Computed values

r2SCAN+rVV10 gives a Pbcn ZrO2 (011) slab in vacuum (8 cation layers) (hkl in the 5.0 × 5.6 × 5.2 Å cell setting, 3 H2O/38 Å² adsorbed on each face) (remark: not checked against measurements; the Pbcn crystal isn't quite a minimum; sensitive to the arrangement of H) a mean bond length in cation layer 7 (counted from the face with the higher vacuum level) of 2.102 Å and a mean bond length in cation layer 8 (counted from the face with the higher vacuum level) of 2.108 Å.
r2SCAN+rVV10 gives a free-standing (100) slab of polar orthorhombic (Pca21) Hf0.5Zr0.5O2 with 8 cation layers (adsorbate-free, polar along c, Hf and Zr ordered in alternate layers) (remark: not checked against measurements) a mean bond length in cation layer 7 (counted from the polarization's positive face) of 2.118 Å and a mean bond length in cation layer 8 (counted from the polarization's positive face) of 2.051 Å.
r2SCAN+rVV10 predicts that a free-standing (101) slab of polar orthorhombic (Pca21) HfO2 with 8 cation layers (bulk P along [001], NH-substituted surfaces (3 O replaced per 36 Å² on each)) (remark: not checked against measurements; it may have no barrier to the lower form; only metastable) has a mean bond length in cation layer 7 (counted from the polarization's positive face) of 2.135 Å and a mean bond length in cation layer 8 (counted from the polarization's positive face) of 2.085 Å.